Calculations on Na2MgZrSeS3 (C2/m) (C2/m order with 44% unlike pairs) with r2SCAN meta-GGA yield a ΔE vs. Pm order of 0.033 meV per atom.
With PET-OMAD-S (machine-learned potential), we obtain for ordered In0.75Ga0.25Te0.25Se0.5S0.25 (P1) (remark: doubtful: it includes the strain energy of another functional's geometry) a ΔE vs. Pm order of 7.840 meV per atom.
Calculations on Hg4Se3S (P-1) with r²SCAN+D4 (remark: doubtful: it includes the strain energy of another functional's geometry) yield a ΔE vs. Pm order of -0.373 meV per atom.
With r2SCAN meta-GGA, we obtain for ordered InTe0.25S0.75 (C2/m) (Cm order with 0% unlike pairs) a ΔE vs. Pm order of 6.198 meV per atom.
With optPBE-vdW, we obtain for MoFe3B4 (Cc) (remark: doubtful: it includes the strain energy of another functional's geometry) a ΔE vs. Pm order of 30.15 meV per atom.
With HSE06 hybrid DFT, we obtain for AcLaTl2Te3Se (P1) a ΔE vs. Pm order of -2.731 meV per atom.
With MACE-MPA-0 (machine-learned potential), we obtain for RbCrSnSe4 (P1) (P1 order with 56% unlike pairs) a ΔE vs. Pm order of -10.79 meV per atom.
Calculations on ordered ZnS0.5Se0.5 (Cmc2_1) with DFT (PBEsol) yield a ΔE vs. Pm order of 2.105 meV per atom.
Calculations on Mo2SSe3 (P1) with PET-OMat-S (machine-learned potential) (remark: doubtful: it includes the strain energy of another functional's geometry) yield a ΔE vs. Pm order of 13.56 meV per atom.
With DFT-LDA, we obtain for InBiSb2S3Te3 (Cm) (Cm order with 67% unlike pairs) (remark: doubtful: it includes the strain energy of another functional's geometry) a ΔE vs. Pm order of -1.107 meV per atom.
With HSE12s, we obtain for In4N3P (Cm) (remark: doubtful: it includes the strain energy of another functional's geometry) a ΔE vs. Pm order of -4.162 meV per atom.
Calculations on In3GaAl2Sb6 (Cm) (Cm order with 50% unlike pairs) with r2SCAN meta-GGA yield a ΔE vs. Pm order of 0.129 meV per atom.